First-principles data

crystal & space group & case & measured & theory & work function φ [eV] \\
\hline
ScInN$_{2}$ & No. 12 & (010) surface plane, 8.1 Å thick & - & DFT-PBEsol & 4.3 \\
TiN & - & (110) surface plane, 7.4 Å thick & TiN (Fm-3m): work function 3.74 eV (approximate value) & DFT-PBEsol & 3.1 \\